Relaxed structures from a DFT study of these cases:
- H2 adsorbed on β-Si3N4(0001) with 6.0 OH and 6.0 NH per nm², carrying the product of O-H* + Ru(cymene)(chd) → O-Ru(cymene)(chd·H)*
- the reaction Ru(cymene)(chd·H)* + H2 → RuH(cymene)* + chd·H2 on β-Si3N4(0001) with 6.0 OH and 6.0 NH per nm², carrying the product of O-H* + Ru(cymene)(chd) → O-Ru(cymene)(chd·H)*
- the reaction Ru(cymene)(chd·H)* + H2 → RuH(cymene)(chd·H)* + H* (with that H on an atom that held the fragment) on β-Si3N4(0001) with 6.0 OH and 6.0 NH per nm², carrying the product of O-H* + Ru(cymene)(chd) → O-Ru(cymene)(chd·H)*
- the reaction Ru(cymene)(chd·H)* + H2 → Ru(chd·H)(H2)* + cymene on β-Si3N4(0001) with 6.0 OH and 6.0 NH per nm², carrying the product of O-H* + Ru(cymene)(chd) → O-Ru(cymene)(chd·H)*

They can include metastable forms and reference structures, such as a clean host or a free molecule. Learned potentials proposed many of the starting structures, and made any amorphous part.

A slab (C16H58N60O9RuSi45), relaxed in r2SCAN+rVV10 with the first 60 atoms held:
189
Lattice="13.1581 0 0 -6.5791 11.3953 0 0 0 30" pbc="T T F"
H 10.907 0.976 6
H 6.859 1.361 6
H 1.971 1.461 6
H 4.328 4.775 6
H 0.28 5.159 6
H 8.55 5.26 6
H -2.251 8.573 6
H 6.859 8.958 6
H 1.971 9.058 6
H 4.546 1.866 6.36
H -0.657 2.727 6.36
H 9.268 3.005 6.359
H -2.033 5.664 6.36
H 5.922 6.525 6.36
H 2.69 6.803 6.359
H 4.546 9.463 6.36
H -0.657 10.323 6.36
H -3.89 10.602 6.359
N 8.772 0 7.197
Si 10.487 0.212 7.197
Si 7.731 1.378 7.197
Si 1.52 2.207 7.197
N -0.203 2.392 7.197
N 4.609 2.426 7.197
N 8.752 2.779 7.197
N 2.193 3.798 7.197
Si 3.908 4.011 7.197
Si 1.152 5.177 7.197
Si 8.099 6.006 7.197
N -1.97 6.225 7.197
N 6.376 6.19 7.197
N 2.173 6.577 7.197
N -4.386 7.597 7.197
Si -2.672 7.809 7.197
Si 7.731 8.975 7.197
Si 1.52 9.804 7.197
N -0.203 9.989 7.197
N 4.609 10.023 7.197
N -4.406 10.375 7.197
N 4.386 0 8.649
N 10.985 1.02 8.649
N 1.97 1.372 8.649
N 6.782 1.406 8.649
Si 5.059 1.591 8.649
Si -1.152 2.42 8.649
Si 9.251 3.586 8.649
N -2.193 3.798 8.649
N 4.406 4.818 8.649
N 0.203 5.205 8.649
N 8.549 5.171 8.649
Si -1.52 5.39 8.649
Si 5.427 6.218 8.649
Si 2.672 7.384 8.649
N 4.386 7.597 8.649
N -2.173 8.617 8.649
N 1.97 8.969 8.649
N 6.782 9.003 8.649
Si 5.059 9.188 8.649
Si -1.152 10.017 8.649
Si -3.908 11.183 8.649
N 8.774 0.002 10.118
Si 10.493 0.199 10.097
Si 7.737 1.387 10.102
Si 1.505 2.208 10.099
N -0.22 2.4 10.098
N 4.616 2.407 10.102
N 8.765 2.788 10.095
N 2.193 3.798 10.125
Si 3.915 3.993 10.098
Si 1.162 5.191 10.095
Si 8.085 6.009 10.093
N -1.967 6.213 10.1
N 6.358 6.191 10.098
N 2.19 6.589 10.099
N 8.768 7.597 10.122
Si -2.669 7.805 10.12
Si 7.738 8.987 10.097
Si 1.51 9.806 10.098
N -0.218 9.99 10.103
N 4.621 10.009 10.099
N -4.401 10.389 10.095
N 10.998 0.995 11.55
N 0.221 5.237 11.546
N 8.52 5.168 11.541
N 1.998 8.993 11.539
N 1.936 1.373 11.553
N 6.799 1.419 11.557
Si 5.077 1.571 11.563
Si -1.167 2.411 11.557
Si 9.25 3.599 11.551
N 4.417 4.788 11.552
Si -1.503 5.399 11.562
Si 5.414 6.199 11.557
Si 2.675 7.412 11.554
N -2.188 8.59 11.583
N 6.8 9.019 11.551
Si 5.08 9.183 11.56
Si -1.164 9.985 11.572
Si -3.913 11.196 11.558
N -2.198 11.387 11.641
N -2.191 3.807 11.656
N 4.394 7.594 11.66
N -0.156 9.953 12.938
Si 10.467 0.219 13.014
Si 7.724 1.351 13.031
Si 1.528 2.219 13.015
N -0.175 2.434 12.966
N 4.561 2.433 12.966
N 8.779 2.718 12.952
Si 3.893 4.01 13.016
Si 1.162 5.165 13.004
Si 8.111 6.012 12.999
N -2.012 6.236 12.991
N 6.406 6.218 12.968
N 2.193 6.535 12.962
Si 7.741 8.946 13.012
Si 1.522 9.808 13.012
N 4.573 10.038 12.974
N -4.397 10.324 12.965
Si -2.658 7.851 13.114
N 2.192 3.801 13.158
N 8.773 7.58 13.174
N 2.192 11.388 13.152
H 4.118 1.807 13.638
H 9.559 2.61 13.6
H -0.475 3.161 13.615
H -2.529 5.588 13.585
H 2.971 6.439 13.615
H 6.11 6.955 13.608
H 4.081 9.416 13.616
H -3.603 10.191 13.596
H -0.701 9.641 13.751
H 8.446 4.157 14.101
H -0.62 5.757 14.053
H 1.895 0.427 14.212
H 11.852 1.412 14.207
H 6.037 2.024 14.233
H 5.28 5.205 14.197
H 1.841 8.021 14.214
H 6.003 9.561 14.182
O 10.941 1.087 14.315
O 2.018 1.386 14.326
O 4.372 4.876 14.319
O 8.593 5.11 14.28
O 0.141 5.172 14.28
O 6.741 8.936 14.311
O 2.028 8.969 14.325
O 6.801 1.44 14.364
O -2.18 8.723 14.358
H -2.146 11.128 14.419
C -2.165 11.282 15.494
H -3.191 6.088 15.591
H 4.398 0.972 15.679
H -4.208 10.354 15.684
H -0.05 10.417 15.656
H 7.848 7.212 15.856
H -0.743 5.979 16.106
C -3.284 10.545 16.233
C -0.997 10.6 16.151
C -2.803 6.608 16.456
Ru -2.152 8.763 16.536
C -1.407 6.554 16.736
C 7.947 7.194 16.944
H 7.998 5.016 16.993
H 6.385 5.711 17.187
C -3.736 7.315 17.238
H 6.074 8.22 17.179
H 7.46 9.302 17.159
H 1.16 6.899 17.284
H 2.701 0.865 17.384
C 7.439 5.837 17.445
C 7.108 8.332 17.509
C -1.106 10.492 17.534
C -3.501 11.244 17.558
C -0.882 7.28 17.801
C 0.575 7.258 18.13
H -0.228 10.173 18.086
H -4.249 10.733 18.165
C -3.193 8.089 18.305
C -2.143 11.284 18.293
H 4.804 0.919 18.382
H 0.939 8.249 18.406
H 7.534 5.765 18.532
C -1.801 8.061 18.571
H 7.106 8.327 18.603
H -3.836 8.695 18.928
H 0.762 6.595 18.98
H -2.235 10.91 19.316
H -1.418 8.662 19.387

A slab (C16H60N60O9RuSi45), relaxed in r2SCAN+rVV10 with the first 60 atoms held:
191
Lattice="13.1581 0 0 -6.5791 11.3953 0 0 0 30" pbc="T T F"
H 10.907 0.976 6
H 6.859 1.361 6
H 1.971 1.461 6
H 4.328 4.775 6
H 0.28 5.159 6
H 8.55 5.26 6
H -2.251 8.573 6
H 6.859 8.958 6
H 1.971 9.058 6
H 4.546 1.866 6.36
H -0.657 2.727 6.36
H 9.268 3.005 6.359
H -2.033 5.664 6.36
H 5.922 6.525 6.36
H 2.69 6.803 6.359
H 4.546 9.463 6.36
H -0.657 10.323 6.36
H -3.89 10.602 6.359
N 8.772 0 7.197
Si 10.487 0.212 7.197
Si 7.731 1.378 7.197
Si 1.52 2.207 7.197
N -0.203 2.392 7.197
N 4.609 2.426 7.197
N 8.752 2.779 7.197
N 2.193 3.798 7.197
Si 3.908 4.011 7.197
Si 1.152 5.177 7.197
Si 8.099 6.006 7.197
N -1.97 6.225 7.197
N 6.376 6.19 7.197
N 2.173 6.577 7.197
N -4.386 7.597 7.197
Si -2.672 7.809 7.197
Si 7.731 8.975 7.197
Si 1.52 9.804 7.197
N -0.203 9.989 7.197
N 4.609 10.023 7.197
N -4.406 10.375 7.197
N 4.386 0 8.649
N 10.985 1.02 8.649
N 1.97 1.372 8.649
N 6.782 1.406 8.649
Si 5.059 1.591 8.649
Si -1.152 2.42 8.649
Si 9.251 3.586 8.649
N -2.193 3.798 8.649
N 4.406 4.818 8.649
N 0.203 5.205 8.649
N 8.549 5.171 8.649
Si -1.52 5.39 8.649
Si 5.427 6.218 8.649
Si 2.672 7.384 8.649
N 4.386 7.597 8.649
N -2.173 8.617 8.649
N 1.97 8.969 8.649
N 6.782 9.003 8.649
Si 5.059 9.188 8.649
Si -1.152 10.017 8.649
Si -3.908 11.183 8.649
N 8.774 0.002 10.117
Si 10.493 0.199 10.097
Si 7.738 1.388 10.101
Si 1.505 2.208 10.099
N -0.22 2.4 10.099
N 4.615 2.406 10.101
N 8.765 2.788 10.095
N 2.193 3.798 10.125
Si 3.916 3.993 10.098
Si 1.162 5.191 10.095
Si 8.084 6.009 10.094
N -1.967 6.213 10.1
N 6.358 6.191 10.098
N 2.19 6.589 10.099
N 8.768 7.597 10.122
Si -2.669 7.804 10.119
Si 7.738 8.987 10.097
Si 1.51 9.806 10.098
N -0.218 9.99 10.102
N 4.621 10.009 10.1
N -4.401 10.389 10.095
N 0.222 5.237 11.547
N 8.52 5.169 11.542
N 1.998 8.993 11.539
N 10.999 0.994 11.55
N 1.935 1.372 11.553
N 6.799 1.419 11.557
Si 5.077 1.569 11.561
Si -1.167 2.411 11.558
Si 9.25 3.601 11.552
N 4.418 4.787 11.553
Si -1.502 5.4 11.562
Si 5.414 6.199 11.558
Si 2.675 7.412 11.555
N -2.188 8.589 11.583
N 6.801 9.019 11.552
Si 5.08 9.183 11.561
Si -1.165 9.984 11.57
Si -3.913 11.195 11.558
N -2.199 11.386 11.638
N -2.19 3.807 11.656
N 4.394 7.594 11.659
N -0.158 9.955 12.936
Si 10.467 0.218 13.014
Si 7.724 1.352 13.031
Si 1.529 2.219 13.015
N -0.174 2.436 12.966
N 4.56 2.428 12.964
N 8.78 2.719 12.952
Si 3.895 4.006 13.015
Si 1.164 5.166 13.004
Si 8.11 6.013 13.001
N -2.011 6.236 12.992
N 6.405 6.219 12.969
N 2.194 6.537 12.963
Si 7.741 8.947 13.014
Si 1.52 9.81 13.009
N 4.571 10.036 12.974
N -4.395 10.324 12.966
Si -2.657 7.851 13.114
N 2.194 3.801 13.159
N 8.773 7.581 13.175
N 2.192 11.389 13.151
H 4.117 1.803 13.636
H 9.559 2.611 13.6
H -0.474 3.162 13.616
H -2.526 5.588 13.587
H 2.968 6.451 13.621
H 6.107 6.954 13.611
H 4.08 9.412 13.615
H -3.601 10.19 13.596
H -0.702 9.642 13.749
H 8.444 4.159 14.105
H -0.617 5.759 14.052
H 1.897 0.426 14.211
H 11.853 1.412 14.206
H 6.036 2.024 14.231
H 5.292 5.196 14.186
H 1.835 8.027 14.224
H 6.003 9.56 14.185
O 10.942 1.086 14.315
O 2.019 1.385 14.326
O 4.387 4.861 14.321
O 8.59 5.112 14.282
O 0.143 5.173 14.28
O 6.743 8.938 14.313
O 2.02 8.976 14.328
O 6.802 1.443 14.364
O -2.178 8.724 14.356
H -2.139 11.13 14.418
C -2.149 11.284 15.494
H -3.219 6.103 15.597
H -0.035 10.413 15.637
H 4.419 0.974 15.679
H 4.11 7.003 15.727
H -4.192 10.364 15.699
H 3.929 7.725 15.759
H 7.839 7.254 15.888
H -0.768 5.953 16.091
C -0.977 10.598 16.14
C -3.264 10.55 16.241
C -2.814 6.617 16.459
Ru -2.136 8.764 16.533
C -1.416 6.54 16.726
H 7.968 5.058 17.026
C 7.952 7.236 16.976
H 6.37 5.779 17.244
H 6.095 8.283 17.242
H 7.492 9.35 17.185
H 1.159 6.814 17.253
C -3.727 7.336 17.253
H 2.742 0.873 17.397
C 7.43 5.887 17.485
C 7.136 8.387 17.549
C -1.074 10.487 17.523
C -3.465 11.25 17.569
C -0.866 7.258 17.783
C 0.595 7.214 18.095
H -0.192 10.165 18.067
H -4.213 10.744 18.181
C -3.16 8.101 18.314
H 0.984 8.206 18.332
C -2.102 11.279 18.294
H 4.85 0.912 18.389
H 7.54 5.814 18.571
C -1.764 8.055 18.562
H 7.157 8.39 18.643
H -3.786 8.715 18.947
H 0.778 6.576 18.964
H -2.189 10.898 19.316
H -1.363 8.651 19.373

A slab (C16H60N60O9RuSi45), relaxed in r2SCAN+rVV10 with the first 60 atoms held:
191
Lattice="13.1581 0 0 -6.5791 11.3953 0 0 0 30" pbc="T T F"
H 10.907 0.976 6
H 6.859 1.361 6
H 1.971 1.461 6
H 4.328 4.775 6
H 0.28 5.159 6
H 8.55 5.26 6
H -2.251 8.573 6
H 6.859 8.958 6
H 1.971 9.058 6
H 4.546 1.866 6.36
H -0.657 2.727 6.36
H 9.268 3.005 6.359
H -2.033 5.664 6.36
H 5.922 6.525 6.36
H 2.69 6.803 6.359
H 4.546 9.463 6.36
H -0.657 10.323 6.36
H -3.89 10.602 6.359
N 8.772 0 7.197
Si 10.487 0.212 7.197
Si 7.731 1.378 7.197
Si 1.52 2.207 7.197
N -0.203 2.392 7.197
N 4.609 2.426 7.197
N 8.752 2.779 7.197
N 2.193 3.798 7.197
Si 3.908 4.011 7.197
Si 1.152 5.177 7.197
Si 8.099 6.006 7.197
N -1.97 6.225 7.197
N 6.376 6.19 7.197
N 2.173 6.577 7.197
N -4.386 7.597 7.197
Si -2.672 7.809 7.197
Si 7.731 8.975 7.197
Si 1.52 9.804 7.197
N -0.203 9.989 7.197
N 4.609 10.023 7.197
N -4.406 10.375 7.197
N 4.386 0 8.649
N 10.985 1.02 8.649
N 1.97 1.372 8.649
N 6.782 1.406 8.649
Si 5.059 1.591 8.649
Si -1.152 2.42 8.649
Si 9.251 3.586 8.649
N -2.193 3.798 8.649
N 4.406 4.818 8.649
N 0.203 5.205 8.649
N 8.549 5.171 8.649
Si -1.52 5.39 8.649
Si 5.427 6.218 8.649
Si 2.672 7.384 8.649
N 4.386 7.597 8.649
N -2.173 8.617 8.649
N 1.97 8.969 8.649
N 6.782 9.003 8.649
Si 5.059 9.188 8.649
Si -1.152 10.017 8.649
Si -3.908 11.183 8.649
N 8.774 0.002 10.117
Si 10.493 0.199 10.097
Si 7.737 1.387 10.101
Si 1.505 2.208 10.099
N -0.22 2.399 10.099
N 4.615 2.407 10.102
N 8.765 2.788 10.095
N 2.193 3.798 10.126
Si 3.915 3.993 10.098
Si 1.162 5.191 10.095
Si 8.085 6.009 10.093
N -1.967 6.213 10.1
N 6.358 6.191 10.098
N 2.19 6.589 10.099
N 8.768 7.597 10.122
Si -2.668 7.805 10.12
Si 7.738 8.987 10.097
Si 1.51 9.805 10.098
N -0.218 9.99 10.103
N 4.621 10.009 10.1
N -4.401 10.389 10.095
N 10.998 0.995 11.549
N 0.221 5.237 11.546
N 8.521 5.168 11.541
N 1.998 8.992 11.539
N 1.936 1.373 11.552
N 6.798 1.419 11.557
Si 5.077 1.571 11.563
Si -1.167 2.41 11.558
Si 9.25 3.599 11.551
N 4.417 4.788 11.552
Si -1.503 5.399 11.562
Si 5.414 6.2 11.558
Si 2.675 7.412 11.555
N -2.188 8.589 11.584
N 6.801 9.018 11.552
Si 5.081 9.184 11.561
Si -1.164 9.984 11.572
Si -3.913 11.196 11.558
N -2.199 11.387 11.641
N -2.19 3.806 11.656
N 4.395 7.594 11.661
N -0.157 9.951 12.938
Si 10.465 0.219 13.012
Si 7.723 1.35 13.031
Si 1.529 2.22 13.014
N -0.174 2.433 12.967
N 4.562 2.434 12.966
N 8.778 2.718 12.951
Si 3.894 4.011 13.016
Si 1.162 5.166 13.003
Si 8.112 6.011 12.999
N -2.011 6.235 12.991
N 6.407 6.218 12.968
N 2.193 6.536 12.962
Si 7.741 8.945 13.012
Si 1.522 9.807 13.011
N 4.574 10.039 12.975
N -4.397 10.324 12.965
Si -2.657 7.85 13.114
N 2.193 3.801 13.157
N 8.774 7.58 13.173
N 2.191 11.387 13.151
H 4.118 1.808 13.638
H 9.559 2.609 13.599
H -0.474 3.159 13.617
H -2.528 5.587 13.585
H 2.971 6.44 13.615
H 6.111 6.954 13.608
H 4.086 9.417 13.62
H -3.603 10.191 13.596
H -0.701 9.638 13.75
H 8.448 4.157 14.1
H -0.619 5.757 14.053
H 1.899 0.427 14.208
H 11.847 1.409 14.213
H 6.039 2.023 14.237
H 5.281 5.206 14.197
H 1.842 8.021 14.216
H 6.013 9.566 14.197
O 10.933 1.093 14.313
O 2.026 1.386 14.323
O 4.372 4.876 14.319
O 8.594 5.11 14.279
O 0.142 5.172 14.28
O 6.745 8.932 14.314
O 2.029 8.97 14.326
O 6.802 1.438 14.365
O -2.179 8.72 14.358
H -2.146 11.124 14.416
C -2.166 11.279 15.491
H -3.185 6.081 15.593
H 4.396 0.969 15.676
H -4.207 10.345 15.681
H -0.05 10.417 15.655
H 7.853 7.201 15.859
H -0.737 5.973 16.11
C -0.998 10.598 16.149
C -3.285 10.541 16.23
H 12.662 0.303 16.392
H 0.237 0.426 16.382
C -2.797 6.604 16.458
Ru -2.149 8.761 16.535
C -1.401 6.55 16.739
C 7.953 7.185 16.948
H 8.006 5.008 17
H 6.393 5.701 17.196
C -3.73 7.309 17.24
H 6.08 8.215 17.178
H 7.468 9.292 17.164
H 1.164 6.873 17.299
H 2.701 0.864 17.378
C 7.448 5.828 17.451
C 7.114 8.323 17.511
C -1.108 10.492 17.532
C -3.502 11.242 17.554
C -0.876 7.277 17.803
C 0.58 7.254 18.136
H -0.229 10.175 18.086
H -4.253 10.733 18.161
C -3.188 8.087 18.305
C -2.145 11.283 18.29
H 4.8 0.919 18.379
H 0.949 8.249 18.39
H 7.545 5.758 18.538
C -1.796 8.061 18.571
H 7.109 8.317 18.605
H -3.832 8.692 18.927
H 0.761 6.609 19.001
H -2.238 10.91 19.314
H -1.413 8.662 19.386

A slab (C16H58N60O9RuSi45), relaxed in r2SCAN+rVV10 with the first 60 atoms held:
189
Lattice="13.1581 0 0 -6.5791 11.3953 0 0 0 30" pbc="T T F"
H 10.907 0.976 6
H 6.859 1.361 6
H 1.971 1.461 6
H 4.328 4.775 6
H 0.28 5.159 6
H 8.55 5.26 6
H -2.251 8.573 6
H 6.859 8.958 6
H 1.971 9.058 6
H 4.546 1.866 6.36
H -0.657 2.727 6.36
H 9.268 3.005 6.359
H -2.033 5.664 6.36
H 5.922 6.525 6.36
H 2.69 6.803 6.359
H 4.546 9.463 6.36
H -0.657 10.323 6.36
H -3.89 10.602 6.359
N 8.772 0 7.197
Si 10.487 0.212 7.197
Si 7.731 1.378 7.197
Si 1.52 2.207 7.197
N -0.203 2.392 7.197
N 4.609 2.426 7.197
N 8.752 2.779 7.197
N 2.193 3.798 7.197
Si 3.908 4.011 7.197
Si 1.152 5.177 7.197
Si 8.099 6.006 7.197
N -1.97 6.225 7.197
N 6.376 6.19 7.197
N 2.173 6.577 7.197
N -4.386 7.597 7.197
Si -2.672 7.809 7.197
Si 7.731 8.975 7.197
Si 1.52 9.804 7.197
N -0.203 9.989 7.197
N 4.609 10.023 7.197
N -4.406 10.375 7.197
N 4.386 0 8.649
N 10.985 1.02 8.649
N 1.97 1.372 8.649
N 6.782 1.406 8.649
Si 5.059 1.591 8.649
Si -1.152 2.42 8.649
Si 9.251 3.586 8.649
N -2.193 3.798 8.649
N 4.406 4.818 8.649
N 0.203 5.205 8.649
N 8.549 5.171 8.649
Si -1.52 5.39 8.649
Si 5.427 6.218 8.649
Si 2.672 7.384 8.649
N 4.386 7.597 8.649
N -2.173 8.617 8.649
N 1.97 8.969 8.649
N 6.782 9.003 8.649
Si 5.059 9.188 8.649
Si -1.152 10.017 8.649
Si -3.908 11.183 8.649
N 8.774 0.003 10.121
Si 10.493 0.199 10.098
Si 7.738 1.388 10.102
Si 1.504 2.209 10.098
N -0.221 2.401 10.1
N 4.615 2.407 10.102
N 8.766 2.789 10.097
N 2.193 3.799 10.126
Si 3.915 3.993 10.099
Si 1.16 5.191 10.097
Si 8.085 6.007 10.096
N -1.968 6.21 10.102
N 6.358 6.19 10.099
N 2.189 6.588 10.099
N 8.768 7.595 10.119
Si -2.669 7.802 10.112
Si 7.738 8.985 10.096
Si 1.51 9.806 10.097
N -0.217 9.993 10.102
N 4.619 10.008 10.099
N -4.401 10.388 10.092
N 1.937 1.374 11.55
N 8.519 5.167 11.546
N 1.995 8.99 11.538
N 6.799 9.022 11.549
N 11 0.994 11.552
N 6.799 1.42 11.557
Si 5.078 1.571 11.563
Si -1.166 2.41 11.562
Si 9.246 3.598 11.558
N 4.418 4.787 11.553
N 0.22 5.236 11.55
Si -1.505 5.398 11.568
Si 5.417 6.198 11.561
Si 2.676 7.41 11.553
N -2.187 8.592 11.567
Si 5.08 9.183 11.56
Si -1.163 9.986 11.569
Si -3.913 11.198 11.55
N -2.198 11.388 11.642
N -2.192 3.805 11.664
N 4.395 7.593 11.66
N -0.151 9.964 12.934
Si 10.469 0.217 13.016
Si 7.722 1.343 13.032
Si 1.534 2.215 13.016
N -0.169 2.432 12.971
N 4.561 2.431 12.971
N 8.772 2.714 12.958
Si 3.894 4.011 13.018
Si 1.161 5.163 13.009
Si 8.114 6.015 13.007
N -2.01 6.243 12.994
N 6.408 6.217 12.973
N 2.198 6.533 12.964
Si 7.741 8.949 13.009
Si 1.526 9.807 13.01
N 4.573 10.036 12.973
N -4.391 10.326 12.956
Si -2.667 7.851 13.085
N 2.193 3.798 13.16
N 8.77 7.585 13.152
N 2.195 11.386 13.159
H 4.088 1.811 13.628
H 9.551 2.611 13.609
H -0.47 3.158 13.621
H -2.53 5.61 13.603
H 2.984 6.421 13.605
H 6.113 6.95 13.618
H 4.089 9.412 13.62
H -3.572 10.167 13.551
H -0.697 9.708 13.761
H 8.461 4.182 14.14
H -0.605 5.77 14.078
H 1.917 0.406 14.178
H 11.855 1.41 14.21
H 6.02 2.012 14.199
H 5.277 5.212 14.201
H 1.881 7.997 14.151
H 6.017 9.565 14.202
O 10.944 1.085 14.318
O 2.044 1.365 14.313
O 4.369 4.88 14.318
O 8.622 5.135 14.292
O 0.15 5.177 14.293
O -2.219 8.767 14.305
O 2.037 8.948 14.309
O 6.754 8.939 14.316
O 6.774 1.417 14.354
H 4.418 0.031 14.885
H -4.026 10.058 15.426
H -1.6 5.925 15.934
H -1.212 10.447 15.886
C -2.201 11.118 15.936
H 0.584 7.073 16.121
C -3.41 10.31 16.284
H 9.339 5.675 16.42
Ru -1.938 8.853 16.401
H 8.051 7.794 16.461
H 5.572 1.46 16.568
C -1.479 6.711 16.669
H 1.654 9.28 16.699
C -0.232 7.366 16.767
C 4.757 0.816 16.878
H 1.638 0.201 16.968
H 7.143 6.434 17.133
C 8.009 7.082 17.286
C 9.277 6.239 17.354
C -4.277 10.837 17.405
C -2.615 7.049 17.456
C -0.127 8.501 17.604
C 1.123 9.323 17.649
H -4.931 10.046 17.781
H 0.894 10.365 17.877
C 4.165 0.985 18.059
H 7.838 7.634 18.215
H 8.349 4.591 18.415
C -2.462 8.146 18.353
C -1.236 8.848 18.438
H 1.785 8.948 18.436
H 10.113 4.612 18.545
C 9.221 5.24 18.516
C 3.063 0.103 18.552
H 4.498 1.792 18.705
H -3.31 8.481 18.938
H -1.156 9.725 19.069
H 2.371 0.682 19.17
H -3.095 10.74 19.225
H 9.145 5.764 19.473

A slab (C10H50N60O9RuSi45), relaxed in r2SCAN+rVV10 with the first 60 atoms held:
175
Lattice="13.1581 0 0 -6.5791 11.3953 0 0 0 30" pbc="T T F"
H 10.907 0.976 6
H 6.859 1.361 6
H 1.971 1.461 6
H 4.328 4.775 6
H 0.28 5.159 6
H 8.55 5.26 6
H -2.251 8.573 6
H 6.859 8.958 6
H 1.971 9.058 6
H 4.546 1.866 6.36
H -0.657 2.727 6.36
H 9.268 3.005 6.359
H -2.033 5.664 6.36
H 5.922 6.525 6.36
H 2.69 6.803 6.359
H 4.546 9.463 6.36
H -0.657 10.323 6.36
H -3.89 10.602 6.359
N 8.772 0 7.197
Si 10.487 0.212 7.197
Si 7.731 1.378 7.197
Si 1.52 2.207 7.197
N -0.203 2.392 7.197
N 4.609 2.426 7.197
N 8.752 2.779 7.197
N 2.193 3.798 7.197
Si 3.908 4.011 7.197
Si 1.152 5.177 7.197
Si 8.099 6.006 7.197
N -1.97 6.225 7.197
N 6.376 6.19 7.197
N 2.173 6.577 7.197
N -4.386 7.597 7.197
Si -2.672 7.809 7.197
Si 7.731 8.975 7.197
Si 1.52 9.804 7.197
N -0.203 9.989 7.197
N 4.609 10.023 7.197
N -4.406 10.375 7.197
N 4.386 0 8.649
N 10.985 1.02 8.649
N 1.97 1.372 8.649
N 6.782 1.406 8.649
Si 5.059 1.591 8.649
Si -1.152 2.42 8.649
Si 9.251 3.586 8.649
N -2.193 3.798 8.649
N 4.406 4.818 8.649
N 0.203 5.205 8.649
N 8.549 5.171 8.649
Si -1.52 5.39 8.649
Si 5.427 6.218 8.649
Si 2.672 7.384 8.649
N 4.386 7.597 8.649
N -2.173 8.617 8.649
N 1.97 8.969 8.649
N 6.782 9.003 8.649
Si 5.059 9.188 8.649
Si -1.152 10.017 8.649
Si -3.908 11.183 8.649
N 8.774 0.004 10.121
Si 10.494 0.2 10.099
Si 7.737 1.39 10.103
Si 1.504 2.208 10.1
N -0.221 2.402 10.101
N 4.614 2.406 10.102
N 8.766 2.79 10.099
N 2.192 3.799 10.126
Si 3.915 3.994 10.099
Si 1.16 5.19 10.099
Si 8.083 6.006 10.097
N -1.968 6.21 10.1
N 6.357 6.189 10.1
N 2.189 6.588 10.099
N 8.766 7.594 10.113
Si -2.673 7.799 10.1
Si 7.738 8.987 10.097
Si 1.511 9.808 10.095
N -0.215 9.995 10.098
N 4.618 10.009 10.099
N -4.401 10.39 10.098
N 8.52 5.168 11.548
N -2.188 8.602 11.542
N 1.992 8.988 11.535
N 6.799 9.024 11.549
N 11 0.997 11.551
N 1.936 1.376 11.554
N 6.797 1.425 11.558
Si 5.076 1.574 11.566
Si -1.166 2.412 11.563
Si 9.243 3.598 11.563
N 4.415 4.788 11.554
N 0.219 5.237 11.554
Si -1.506 5.398 11.567
Si 5.417 6.197 11.564
Si 2.678 7.409 11.553
Si 5.081 9.184 11.56
Si -1.163 9.995 11.562
Si -3.917 11.197 11.563
N -2.201 11.389 11.649
N -2.194 3.806 11.668
N 4.396 7.593 11.661
N -0.139 9.983 12.916
Si 10.474 0.222 13.017
Si 7.718 1.343 13.035
Si 1.534 2.219 13.02
N -0.17 2.433 12.972
N 4.559 2.434 12.971
N 8.761 2.72 12.965
Si 3.89 4.013 13.02
Si 1.156 5.17 13.017
Si 8.115 6.015 13.01
N 6.408 6.207 12.977
N -2.012 6.255 12.985
N 2.197 6.537 12.966
Si -2.681 7.854 13.033
Si 7.731 8.95 13.017
Si 1.536 9.812 13.004
N 4.572 10.039 12.971
N -4.408 10.332 12.975
N 8.768 7.589 13.128
N 2.188 3.804 13.164
N 2.201 11.391 13.16
H 4.105 1.808 13.636
H 9.538 2.62 13.618
H -0.474 3.156 13.624
H -2.527 5.633 13.608
H 2.984 6.421 13.605
H 6.115 6.943 13.621
H 4.091 9.417 13.62
H -3.616 10.204 13.61
H -0.661 9.933 13.786
H -0.605 5.79 14.103
H 1.89 7.998 14.138
H 1.888 0.421 14.206
H 11.859 1.41 14.217
H 6.028 1.988 14.25
H 8.467 4.211 14.184
H 5.273 5.211 14.207
H 6.002 9.541 14.21
O 10.947 1.088 14.321
O 2.044 1.376 14.321
O 4.363 4.883 14.32
O 0.149 5.195 14.307
O 8.638 5.163 14.31
O -2.195 8.769 14.253
O 2.037 8.95 14.305
O 6.731 8.904 14.31
O 6.776 1.381 14.363
H -4.009 8.779 15.953
H 0.472 7.493 16.239
Ru -2.428 8.634 16.225
H -1.478 5.944 16.316
H 1.307 9.757 16.525
H 9.376 5.609 16.754
C -0.386 7.745 16.849
C -1.51 6.866 16.89
H 0.112 11 16.911
H 7.758 7.436 17.298
C 0.554 10.06 17.251
C -0.494 9.009 17.424
C 9.394 6.083 17.742
C -2.674 7.123 17.69
H 7.263 5.854 17.913
C 8.006 6.648 18.01
C -1.716 9.33 18.116
H 1.044 10.26 18.208
C -2.739 8.379 18.347
H -1.85 10.341 18.485
H -2.408 4.581 18.568
H 9.034 4.221 18.79
C 9.775 5.022 18.782
H -3.631 8.672 18.882
H 7.922 7.048 19.024
H 9.813 5.46 19.782
